Calculated properties

According to DFT (PBEsol), a (100) film of InAu4Pd (thickness: approx. 9 Å, indexing: ordered cell, substitution: Cu for outermost Au) (remark: doubtful) has a D(E) averaged from about 0.2 eV below to about 0.2 eV above EF of 0.500 states/eV per atom.
At the DFT-LDA level, the (100) RhZrMg surface (P4/nmm, No. 129) (9.7 Å slab) shows a D(E) averaged from about 0.2 eV below to about 0.2 eV above EF of 0.641 states/eV per atom.
According to DFT (PBEsol), the (100) CuAgLaGe2 surface (I-4m2, No. 119) (6.4 Å slab) (remark: doubtful) has a D(E) averaged from about 0.2 eV below to about 0.2 eV above EF of 0.543 states/eV per atom.
At the DFT (PBEsol) level, the (001) surface of PtAu8 (I4/mmm) (6.1 Å film) (remark: doubtful) shows a D(E) averaged from about 0.2 eV below to about 0.2 eV above EF of 0.303 states/eV per atom.
According to HSE06 hybrid DFT, the (001) Cu4Y surface (I4/mmm, No. 139) (8.9 Å slab) has a D(E) averaged from about 0.2 eV below to about 0.2 eV above EF of 0.464 states/eV per atom.
At the r2SCAN meta-GGA level, the (100) surface of Ta2Nb (I4/mmm) (6.6 Å film) shows a D(E) averaged from about 0.2 eV below to about 0.2 eV above EF of 1.198 states/eV per atom.
At the optB88-vdW level, the (100) GaZnNb surface (P4/nmm, No. 129) (7.3 Å slab) shows a D(E) averaged from about 0.2 eV below to about 0.2 eV above EF of 0.660 states/eV per atom.
At the LDA+SOC level, the (010) surface of Fe3Si4 (C2/m) (3.6 Å film) shows a D(E) averaged from about 0.2 eV below to about 0.2 eV above EF of 0.979 states/eV per atom, a largest single-site spin moment (m_max) of 1.963 μ_B and a largest magnitude of the atomic orbital moment μL of 0.074 μ_B.
At the DFT (PBEsol) level, W5V4 (I4/mmm, No. 139) shows a D(E) averaged from about 0.2 eV below to about 0.2 eV above EF of 0.713 states/eV per atom.
At the r²SCAN+D3(BJ)-ATM level, the (11-20) surface of Y4SnC2Bi (P-6m2) (9.0 Å film) shows a D(E) averaged from about 0.2 eV below to about 0.2 eV above EF of 0.294 states/eV per atom.
According to SG4, the (100) Cu4Mg2Ca surface (I4/mmm, No. 139) (9.9 Å slab) (remark: doubtful) has a D(E) averaged from about 0.2 eV below to about 0.2 eV above EF of 0.446 states/eV per atom.
At the DFT (PBEsol) level, a (10-10) film of Zn2RuSi (thickness: approx. 10 Å, indexing: ordered cell, substitution: Rh for outermost Ru) (remark: doubtful) shows a D(E) averaged from about 0.2 eV below to about 0.2 eV above EF of 0.329 states/eV per atom.